First-principles data

Cl atom adsorption on the (111) surface of Co [#225] (unreconstructed stepped (332) surface, 11.3 Å wide terraces, close-packed B steps with triangular microfacets, Cl adsorbed in fcc hollows at the terrace center every 7.3 Å parallel to the step, each bound to 3 terrace Co) was studied in r²SCAN+rVV10 on rescaled PBEsol geometries, where its local magnetic moment on Cl equals 0.1 Bohr magnetons.